IrAlCoCu intermetallic (P3m1) / SevenNet-l3i5 (machine-learned potential) / lowest ω_opt(Γ) (< 0 if imaginary) 65.30 cm⁻¹
FeCo4Mn intermetallic (P6/mmm) / DFT (PBEsol) (remark: without LO-TO splitting) / ω_max(Γ) 325 cm⁻¹